Calculated properties

monoclinic Ta3VN4O4 in No. 8, -1.5% uniaxial strain along [010] by SevenNet-l3i5+D3(BJ) (machine-learned potential) → energy difference ΔE with respect to the unstrained lattice 2.293 meV atom⁻¹, uniaxial tensile stress (negative in compression) -3.646 GPa
monoclinic PtPdSi2 in No. 11, -3% biaxial strain in the (001) plane by MACE-MPA-0 (machine-learned potential) → energy difference ΔE with respect to the unstrained lattice 20.63 meV atom⁻¹, average in-plane stress (tensile positive) -7.616 GPa
Bi2RuFeO6 in R3, +1% biaxial strain in the (0001) plane by PET-OMat-S (machine-learned potential) → energy difference ΔE with respect to the unstrained lattice 1.782 meV atom⁻¹, average in-plane stress (tensile positive) 2.150 GPa
monoclinic Cd6ZnSTe6 in No. 8, +1% biaxial strain in the (100) plane by Stillinger-Weber (force field) → energy difference ΔE with respect to the unstrained lattice 1.713 meV atom⁻¹, average in-plane stress (tensile positive) 0.859 GPa